First-principles data

Crystal; System; Functional; Remark; Dissociation energy at 0 K [eV]
gas-phase reaction Ti(NH₂)₄⁻ → Ti(NH₂)₃ + NH₂⁻; -; ωB97M-V//ωB97X-D3(BJ); not checked against measurements; 3.15
gas-phase dissociation HfCl2(OiPr)⁻ → HfCl2 + OiPr⁻; -; ωB97M-V//ωB97X-D3(BJ); not checked against measurements; 4.40
gas-phase dissociation Mo(O)EtCl⁻ (rearranged) → MoEtCl⁻ (rearranged) + O; -; ωB97M-V//ωB97X-D3(BJ); not checked against measurements; 7.63
gas-phase dissociation AlMe2(nBu)⁺ → AlMe2 + nBu⁺ (rearranged); -; ωB97M-V//ωB97X-D3(BJ); not checked against measurements; 2.27
the gas-phase dissociation BFI⁺ → BI⁺ + F; -; ωB97M-V//ωB97X-D3(BJ); not checked against measurements; 7.57
the gas-phase dissociation PCl2(SMe)⁺ → PCl(SMe) + Cl⁺; -; ωB97M-V//ωB97X-D3(BJ); not checked against measurements; 7.38
gas-phase dissociation MoMeCl⁻ → MoCl⁻ + CH3; -; ωB97M-V//ωB97X-D3(BJ); "not checked against measurements; a ground state's spin is unsure"; 2.68
gas-phase dissociation AlH(OSiMe3)⁻ → AlH⁻ + OSiMe3; -; ωB97M-V//ωB97X-D3(BJ); not checked against measurements; 5.35
the gas-phase dissociation InMe2(dmp)⁺ → InMe2 + dmp⁺ (rearranged); dmp: 3-dimethylaminopropyl; ωB97M-V//ωB97X-D3(BJ); not checked against measurements; 1.18
gas-phase reaction OsF₄⁻ → OsF₃ + F⁻; -; ωB97M-V//ωB97X-D3(BJ); not checked against measurements; 4.96
gas-phase dissociation GaCl(NH3)⁻ (in loosely held pieces) → Ga(NH3)⁻ (as loosely held pieces) + Cl; -; ωB97M-V//ωB97X-D3(BJ); "not checked against measurements; the ion is at best metastable; a dipole-bound anion wouldn't show in this basis"; 4.76
dissociation of gaseous SnCl₂(C₂H₄)⁺ into SnCl(C₂H₄) and Cl⁺; -; ωB97M-V//ωB97X-D3(BJ); not checked against measurements; 7.82
gas-phase dissociation InMe(NHMe)⁻ → InMe + NHMe⁻; -; ωB97M-V//ωB97X-D3(BJ); not checked against measurements; 2.44
gas-phase dissociation TiCpH⁺ → TiH + Cp⁺; -; ωB97M-V//ωB97X-D3(BJ); "not checked against measurements; unsure, as CCSD(T) disagrees"; 6.07
the gas-phase dissociation Fe(CO)⁺ → Fe + CO⁺; -; ωB97M-V//ωB97X-D3(BJ); "not checked against measurements; unsure, as CCSD(T) disagrees"; 7.82
the gas-phase dissociation SiFClI2⁻ → SiFClI⁻ + I; -; ωB97M-V//ωB97X-D3(BJ); not checked against measurements; 1.42